Simulation summary

Formula, Symmetry, Case, Functional, Remark, Result
rutile GeO2, P42/mnm, "Ag migration by the interstitial mechanism, path: the lowest for long-range travel along one line, charge +1", r2SCAN, a rival form or path lies close; not checked against measurements, "migration energy Em at ΔV/V0 = -1.5% (hydrostatic) 0.233 eV; migration energy Em at ΔV/V0 = +1.5% (hydrostatic) 0.157 eV; migration barrier Em (ε_biaxial = -2%, (001) plane) 0.361 eV; migration barrier Em (ε_biaxial = +2%, (001) plane) 0.148 eV; minimum hopping barrier among orientations at ε = -1% under uniaxial stress σ ∥ [100] 0.183 eV; minimum hopping barrier among orientations at ε = +1% under uniaxial stress σ ∥ [100] 0.158 eV"
c-BN, -, "vacancy-assisted diffusion of substitutional zirconium on boron sites, path: the lowest for long-range travel, charge -2", r2SCAN, not checked against measurements, "migration energy Em at ΔV/V0 = -1.5% (hydrostatic) 5.199 eV; migration energy Em at ΔV/V0 = +1.5% (hydrostatic) 5.099 eV; Em at -2% biaxial (001) in-plane strain, most favourable orientation 5.356 eV; Em at +2% biaxial (001) in-plane strain, most favourable orientation 5.025 eV; minimum hopping barrier among orientations at ε = -1% under uniaxial stress σ ∥ [110] 5.216 eV; minimum hopping barrier among orientations at ε = +1% under uniaxial stress σ ∥ [110] 5.046 eV"
cassiterite (SnO2), -, "vacancy-assisted diffusion of substitutional sulfur on oxygen sites, path: the lowest for long-range travel along one line, charge +2", r2SCAN, a rival form or path lies close; not checked against measurements, "migration energy Em at ΔV/V0 = -1.5% (hydrostatic) 2.218 eV; migration energy Em at ΔV/V0 = +1.5% (hydrostatic) 2.236 eV; migration barrier Em (ε_biaxial = -2%, (001) plane) 2.040 eV; migration barrier Em (ε_biaxial = +2%, (001) plane) 2.362 eV; minimum hopping barrier among orientations at ε = -1% under uniaxial stress σ ∥ [100] 2.157 eV; minimum hopping barrier among orientations at ε = +1% under uniaxial stress σ ∥ [100] 2.191 eV"
wurtzite BeO, P63mc, "Hf migration by the interstitial mechanism, path: the lowest for long-range travel within one plane, charge +2", r2SCAN, a rival form or path lies close; a doubtful electronic state; not checked against measurements, "migration energy Em at ΔV/V0 = -1.5% (hydrostatic) 2.328 eV; migration energy Em at ΔV/V0 = +1.5% (hydrostatic) 2.149 eV; migration barrier Em (ε_biaxial = +2%, (001) plane) 1.817 eV; minimum hopping barrier among orientations at ε = -1% under uniaxial stress σ ∥ [100] 2.192 eV; minimum hopping barrier among orientations at ε = +1% under uniaxial stress σ ∥ [100] 2.068 eV"
InP, -, "argon diffusing interstitially, path: the lowest for long-range travel, charge 0", r2SCAN, a rival form or path lies close; this method missed its lab check, "migration energy Em at ΔV/V0 = -1.5% (hydrostatic) 1.046 eV; migration energy Em at ΔV/V0 = +1.5% (hydrostatic) 0.979 eV; Em at -2% biaxial (001) in-plane strain, most favourable orientation 1.016 eV; Em at +2% biaxial (001) in-plane strain, most favourable orientation 0.905 eV; minimum hopping barrier among orientations at ε = -1% under uniaxial stress σ ∥ [110] 0.983 eV; minimum hopping barrier among orientations at ε = +1% under uniaxial stress σ ∥ [110] 0.956 eV"